## trigonal ZnCoPd6 in #164, superlattice period 2 + 2
DFT (r2SCAN) results
net moment: 0.41 μB per atom

## Sb2S2Te, 2D sheet, bilayer, 180° twist, S on top of S
r²SCAN+D3(BJ) results
ionization potential: 5.94 eV

## tetragonal Rb2CuAuC4 in #123, superlattice period 1 + 1
DFT (PBEsol) results
volume: 25.1 Å³ per atom

## orthorhombic Mn2NiPdAl4 in #47, superlattice period 2 + 2
DFT (PBEsol) results
energy of formation: -0.51 eV per atom